We ran r2SCAN+rVV10 on Sc-doped wurtzite GaN with Sc on 12.5% of cation sites (fully relaxed, single Ga42Sc6N48 SQS) (remark: not checked against measurements) and found that its piezoelectric coupling coefficient kt^2 is 3.4 %.
We ran B3LYP-D4/C-PCM on the intermediate in the aqueous cleavage of the Si-N bond of SiH-NH at a corner of the cage Si4(NH)6, whose other corners bear H (a cluster model of silicon nitride) by HF with H3O⁺ (3 further explicit waters, etchant at 1 mol/L, its parts already together, associative path; at this point: adduct) and found that its interatomic distance r(Si-N) for the bond to the departing group is 2.186 angstrom, its new Si–F bond length is 1.707 angstrom and its entering group–reaction centre–leaving group bond angle is 172 degrees.
We ran DFT (r2SCAN) on a free-standing 0.88 nm thick (111) film of Rh (Fm-3m) (4 atomic layers) (remark: its moments are unsure) and found that its Fermi-level DOS per atom is 1.46 states/(eV atom).
When the gas-phase reaction CH3N(CH3)CCH → CH3NCCH + CH3 is calculated with a collision-limit estimate on CCSD(T)//PBE0-D3(BJ) with Lindemann falloff (remark: not checked against measurements), the upper bound on the rate constant as log10(k/s⁻¹), 300 °C, 100 Pa N2 is -6.5.
When Ru(PhEt)(chd) adsorbed on Ru(0001) precovered with 10.1 H per nm² (1.59 nm² cell, PhEt: ethylbenzene, chd: 1,3-cyclohexadiene) is calculated with optB88-vdW//rev-vdW-DF2 (remark: the same calculation in rev-vdW-DF2 missed its lab check on clean surfaces; the search may have missed a lower arrangement of the layer), the chemisorption or physisorption energy (negative if bound) is -1.52 eV and the coverage-induced change in adsorption energy from the clean surface (positive if weaker) is 0.32 eV.
We ran DFT (r2SCAN) on an N dangling bond (backed by two Si) with added H near the interface of SiO2 on Si3N4 (model 2) (distance from interface 2 into the amorphous Si3N4: 0.9 Å) (remark: one site in one model; a lower structure may be missing; not checked against measurements) and found that its energy released on binding a free H atom, with the defect in charge state 0 both before and after is 4.80 eV, its binding energy of H relative to a free H atom (positive if bound), Fermi level at the VBM of amorphous Si3N4 is 4.80 eV, its binding energy of H relative to a free H atom (positive if bound), Fermi level at midgap of amorphous Si3N4 is 3.51 eV and its Eb(H) at EF = EC of a-Si3N4 (vs. free H atom, Eb > 0 means bound) is 1.73 eV.
When a Zn atom (bonded to 5 O; 3.91 Å from the defect) at an O vacancy holding one H (charge -1; as H on metal; the missing O was bonded to 2 Ga and 2 Zn; nearest metals Ga at 1.5 Å, Ga at 1.6 Å, Zn at 1.9 Å, Zn at 2.4 Å and Zn at 2.9 Å) in amorphous Ga-Zn oxide (Ga:Zn = 1:1) is calculated with LAK on r2SCAN geometries (remark: such values missed their lab check; a learned potential made the glass; metals trap two of the electrons, and in HSE06 such forms are almost never as stable as charge +1; the sign means little, as η is near 1), the ⁶⁷Zn NQCC (C_Q) is -14.2 MHz.
We ran DFT-PBEsol on the band of the antisymmetric N-H stretch of weakly hydrogen-bonded NH2 bonded to Hf and Si (one mode per cell) at the reacting site after the step N-HfCl3* + NH3 → N-HfCl2(NH2)* + HCl (earlier: HfCl4 binds at N-H and loses Cl as HCl) on (0001)-oriented β-Si3N4 with 6.0 NH2 and 6.0 NH surface species per nm² (1.5 nm² per periodic cell) (remark: such values missed their lab check in r2SCAN+rVV10; the product may have lower forms) and found that its harmonic frequency is 3485 1/cm.
We ran PBEsol on HSE06 geometries on a Cu(Zr) center in monoclinic zirconium dioxide (charge -2, spin 1/2, about C1 symmetry, nucleus: Zr with 7 O at 1.99 to 2.29 Å, 3.75 Å from the atom with the most spin) (remark: hardly checked against measurements for such a metal; the isotropic part is numerically unsure by about 3 MHz; the isotropic part lacks core polarization) and found that its isotropic ⁹¹Zr HFCC is -6.24 MHz.
When the gas-phase reaction Ni(PF3)4 → Ni(PF3)3 + PF3 is calculated with PBE0-D3(BJ) (remark: this method missed its lab check), the enthalpy of bond dissociation at 298 K is 151.9 kJ/mol and the reaction entropy change at 298 K, 1 bar is 221 J/(mol K).
We ran r2SCAN + T-matrix and Boltzmann transport on an Y(Zn) center in ZnInGaO4 (indium gallium zinc oxide) (R3m) (ordered structure, charge state +1, phonon-carrier scattering neglected, directionally averaged) (remark: this method missed its lab check on dopants that give free carriers; the defect's scattering is probably a little low; the real, disordered material conducts heat much less well) and found that its kL (300 K, defect conc. 1e17 cm⁻³) is 24.8 W/(m·K), its lattice thermal conductivity (LTC) with 1 × 10^18 defects/cm^3 at T = 300 K is 24.7 W/(m·K), its 300 K lattice thermal conductivity at a defect density of 1E19 cm-3 is 24.0 W/(m·K), its lattice thermal conductivity (LTC) with 1 × 10^20 defects/cm^3 at T = 300 K is 20.3 W/(m·K) and its κL at 300 K with 1 × 10²¹ defects/cm³ is 12.0 W/(m·K).
When the gas-phase electron-impact dissociative ionization AlCl2(NH3) + e⁻ → NH3⁺ + AlCl2 + 2e⁻ is calculated with CCSD(T)//ωB97X-D3(BJ) (remark: not checked against measurements), the 0 K thermochemical threshold energy is 11.32 eV.